Simulation summary

Compound, Theory, Work of separation [J/m²], Shortest distance across [Å], Interface dipole [eV]
"Fm-3m Li3Sb(100) on top of Pnma Ca2Ge(100), fit 2", r2SCAN+rVV10, 1.12, 2.52, 1.13